Relaxed structures from a DFT study of Na on Ca's site next to interstitial F in CaF2 (Fm-3m)

They can include metastable forms, forms that only their symmetry keeps from distorting, and reference structures, such as a clean host or a free molecule. Many lattices were held, and may come from another functional. Learned potentials proposed many of the starting structures, and made any amorphous part.

A supercell with the defect (23 Ca, 49 F and 1 Na atoms), relaxed in r2SCAN:
73
Lattice="2.7193 5.4386 8.1578 -5.4386 -2.7193 8.1578 10.8771 -2.7193 2.7193" pbc="T T T"
Ca 2.705 0.023 2.691
F 1.297 -1.313 4.037
F -1.403 -1.372 4.081
F 6.773 -1.374 4.134
F 9.475 -1.378 4.077
F 4.03 -1.339 4.079
F 1.364 1.387 4.07
F 4.096 1.352 4.093
Ca 2.59 -2.647 5.363
Ca -0.024 0.011 5.437
Ca 5.46 -0.007 5.447
Ca 8.142 -2.719 5.456
Ca 2.782 2.67 5.51
F -1.348 -1.375 6.794
F 4.08 -1.372 6.803
F 9.51 -1.387 6.788
F 1.353 -1.322 6.784
F 1.382 1.335 6.789
F 4.102 1.323 6.823
F 6.793 1.364 6.814
F 6.811 -1.349 6.853
Ca 0.041 2.738 8.092
Ca 0.016 -2.74 8.153
Ca -2.689 -0.023 8.159
Ca 2.719 -0.002 8.178
Ca 8.186 0.038 8.169
Ca 5.442 2.725 8.176
Ca 5.527 -2.654 8.29
F 6.848 -4.079 9.518
F -4.107 -1.355 9.494
F -1.353 -1.36 9.528
F 9.535 -1.378 9.496
F 1.375 -1.345 9.507
F 4.108 -1.31 9.53
F -1.289 1.325 9.457
F 12.274 1.321 9.509
F 1.366 1.367 9.51
F 4.066 1.376 9.52
F 1.353 4.085 9.516
F 4.061 4.092 9.5
F 6.761 4.085 9.519
F 1.267 -4.015 9.617
F 4.126 -4.015 9.55
F 6.843 -1.328 9.585
F 9.419 1.303 9.615
F 6.763 1.379 9.554
Ca 2.689 2.728 10.847
Ca 2.714 -2.733 10.856
Ca 0.037 -0.027 10.885
Ca 5.445 0.027 10.907
Ca 8.134 2.741 10.896
F 1.378 -1.372 12.246
F 4.086 -1.354 12.213
F 1.361 1.348 12.237
F -1.36 1.351 12.204
F 4.068 1.387 12.203
F 9.571 1.369 12.223
F 6.835 -1.358 12.266
F 6.815 1.363 12.326
Ca 8.34 -0.038 13.426
Ca 5.35 -2.757 13.542
Ca 2.752 -0.002 13.634
Ca 0.005 2.701 13.594
F 6.831 -1.642 14.929
F 4.069 -1.403 14.93
F -1.34 1.346 14.945
F 4.048 1.413 14.914
F 6.727 0.114 15.037
F 1.35 1.354 14.961
F 9.438 1.35 14.951
F 6.728 1.801 15.034
Na 5.175 -0.006 16.572
Ca 8.121 -0.006 18.99

A supercell with the defect (23 Ca, 49 F and 1 Na atoms), relaxed in HSE06:
73
Lattice="2.7193 5.4386 8.1578 -5.4386 -2.7193 8.1578 10.8771 -2.7193 2.7193" pbc="T T T"
Ca 2.7 0.025 2.681
F 1.268 -1.326 4.015
F -1.441 -1.377 4.073
F 6.764 -1.383 4.136
F 9.486 -1.373 4.09
F 4.012 -1.341 4.075
F 1.355 1.34 4.074
F 4.095 1.353 4.076
Ca 2.554 -2.618 5.322
Ca -0.03 0.013 5.428
Ca 5.446 -0.002 5.448
Ca 8.132 -2.722 5.452
Ca 2.735 2.697 5.456
F -1.335 -1.391 6.788
F 4.081 -1.386 6.806
F 9.505 -1.381 6.791
F 1.354 -1.318 6.771
F 1.377 1.346 6.785
F 4.089 1.336 6.799
F 6.795 1.356 6.822
F 6.81 -1.35 6.851
Ca 0.036 2.723 8.104
Ca 0.026 -2.755 8.155
Ca -2.671 -0.036 8.152
Ca 2.726 0.001 8.161
Ca 8.187 0.034 8.17
Ca 5.43 2.723 8.166
Ca 5.567 -2.622 8.317
F 6.864 -4.074 9.519
F 4.155 -4.001 9.549
F -1.338 -1.378 9.519
F 1.397 -1.363 9.501
F 9.538 -1.391 9.493
F -4.092 -1.35 9.494
F 4.122 -1.306 9.538
F -1.278 1.294 9.455
F 12.247 1.326 9.508
F 1.366 1.352 9.506
F 4.063 1.377 9.507
F 1.347 4.085 9.51
F 4.057 4.091 9.489
F 6.767 4.077 9.518
F 1.282 -4.042 9.618
F 6.865 -1.312 9.575
F 9.395 1.274 9.648
F 6.749 1.384 9.576
Ca 2.677 2.72 10.832
Ca 2.731 -2.743 10.865
Ca 0.058 -0.047 10.882
Ca 5.447 0.026 10.914
Ca 8.129 2.727 10.915
F 1.387 -1.388 12.248
F 4.103 -1.354 12.235
F 6.843 -1.363 12.203
F -1.292 1.343 12.195
F 1.391 1.339 12.236
F 4.072 1.384 12.187
F 9.557 1.333 12.252
F 6.81 1.364 12.4
Ca 8.329 -0.121 13.444
Ca 5.406 -2.737 13.585
Ca 2.758 -0.012 13.634
Ca 0.007 2.689 13.595
F 6.923 -1.521 14.836
F -1.36 1.354 14.931
F 4.054 1.421 14.892
F 4.079 -1.399 14.959
F 1.349 1.34 14.96
F 9.361 1.351 14.963
F 6.692 0.362 15.064
F 6.633 1.848 15.124
Na 5.163 -0.089 16.598
Ca 8.121 -0.004 18.994

A supercell with the defect (23 Ca, 49 F and 1 Na atoms), relaxed in PBEsol:
73
Lattice="2.7193 5.4386 8.1578 -5.4386 -2.7193 8.1578 10.8771 -2.7193 2.7193" pbc="T T T"
Ca 2.708 0.024 2.69
F 1.299 -1.303 4.038
F -1.399 -1.374 4.086
F 6.773 -1.374 4.136
F 9.47 -1.378 4.081
F 4.027 -1.341 4.077
F 1.364 1.397 4.071
F 4.099 1.353 4.096
Ca 2.584 -2.65 5.357
Ca -0.026 0.012 5.442
Ca 5.463 -0.009 5.443
Ca 8.143 -2.72 5.461
Ca 2.787 2.669 5.518
F -1.346 -1.373 6.799
F 4.081 -1.377 6.802
F 9.514 -1.39 6.79
F 1.354 -1.322 6.783
F 1.383 1.336 6.79
F 4.099 1.312 6.822
F 6.786 1.365 6.812
F 6.808 -1.353 6.855
Ca 0.042 2.737 8.095
Ca 0.013 -2.738 8.151
Ca -2.69 -0.023 8.162
Ca 2.716 -0.002 8.182
Ca 8.183 0.035 8.167
Ca 5.442 2.724 8.177
Ca 5.532 -2.661 8.296
F 6.851 -4.084 9.521
F -4.106 -1.354 9.497
F -1.356 -1.36 9.531
F 9.534 -1.381 9.497
F 1.374 -1.34 9.508
F 4.107 -1.309 9.525
F -1.287 1.327 9.456
F 12.288 1.309 9.532
F 1.366 1.367 9.511
F 4.065 1.379 9.517
F 6.76 1.379 9.547
F 1.354 4.087 9.525
F 4.061 4.091 9.503
F 6.759 4.087 9.517
F 1.259 -4.005 9.622
F 4.14 -4.003 9.57
F 6.843 -1.33 9.586
F 9.415 1.297 9.618
Ca 2.688 2.729 10.846
Ca 2.714 -2.73 10.856
Ca 0.036 -0.026 10.887
Ca 5.446 0.028 10.903
Ca 8.131 2.741 10.895
F 1.376 -1.374 12.243
F 4.088 -1.35 12.207
F -1.359 1.349 12.202
F 1.362 1.349 12.236
F 4.068 1.387 12.197
F 9.571 1.369 12.224
F 6.836 -1.359 12.264
F 6.816 1.364 12.31
Ca 8.344 -0.035 13.422
Ca 5.343 -2.755 13.536
Ca 2.745 -0.002 13.631
Ca 0.007 2.7 13.593
F 6.825 -1.658 14.935
F 4.045 -1.416 14.915
F -1.335 1.344 14.945
F 4.03 1.424 14.901
F 6.736 0.11 15.023
F 9.454 1.349 14.952
F 1.345 1.352 14.96
F 6.74 1.822 15.018
Na 5.177 -0.003 16.568
Ca 8.124 -0.008 18.998

A supercell with the defect (23 Ca, 49 F and 1 Na atoms), relaxed in RPBE:
73
Lattice="2.7193 5.4386 8.1578 -5.4386 -2.7193 8.1578 10.8771 -2.7193 2.7193" pbc="T T T"
Ca 2.706 0.023 2.688
F 1.295 -1.306 4.033
F -1.404 -1.373 4.083
F 6.774 -1.371 4.134
F 9.469 -1.381 4.072
F 4.028 -1.34 4.079
F 1.363 1.381 4.071
F 4.097 1.353 4.094
Ca 2.584 -2.651 5.356
Ca -0.026 0.01 5.44
Ca 5.465 -0.005 5.442
Ca 8.139 -2.72 5.46
Ca 2.787 2.671 5.517
F -1.347 -1.376 6.797
F 4.083 -1.356 6.802
F 9.511 -1.385 6.788
F 1.354 -1.325 6.784
F 1.385 1.336 6.789
F 4.106 1.319 6.826
F 6.796 1.365 6.813
F 6.808 -1.351 6.855
Ca 0.019 -2.742 8.152
Ca -2.689 -0.024 8.164
Ca 2.717 -0.001 8.183
Ca 8.188 0.04 8.168
Ca 5.443 2.724 8.177
Ca 5.534 -2.66 8.298
F 6.847 -4.086 9.523
F 4.119 -4.021 9.544
F -4.109 -1.355 9.495
F -1.353 -1.362 9.53
F 9.535 -1.38 9.496
F 1.375 -1.343 9.507
F 4.107 -1.314 9.529
F -1.286 1.326 9.455
F 12.267 1.325 9.504
F 1.363 1.368 9.51
F 4.067 1.377 9.522
F 1.351 4.087 9.517
F 4.057 4.091 9.498
F 6.76 4.087 9.517
F 1.263 -4.014 9.618
F 6.848 -1.325 9.59
F 9.419 1.305 9.615
F 6.761 1.378 9.551
Ca 10.917 0.022 10.808
Ca 2.686 2.729 10.846
Ca 2.713 -2.735 10.851
Ca 0.037 -0.026 10.887
Ca 5.447 0.027 10.908
Ca 8.131 2.741 10.896
F 1.38 -1.372 12.245
F 4.085 -1.352 12.211
F -1.361 1.348 12.205
F 1.364 1.349 12.238
F 4.064 1.384 12.203
F 9.569 1.372 12.224
F 6.832 -1.361 12.267
F 6.813 1.365 12.319
Ca 8.34 -0.036 13.427
Ca 5.342 -2.756 13.535
Ca 2.756 -0.002 13.638
Ca 0.004 2.699 13.592
F 6.827 -1.674 14.931
F 4.073 -1.4 14.936
F -1.338 1.346 14.947
F 4.055 1.408 14.922
F 6.729 0.11 15.031
F 1.351 1.352 14.96
F 9.446 1.351 14.956
F 6.734 1.838 15.025
Na 5.181 -0.001 16.567
Ca 8.115 -0.008 18.988
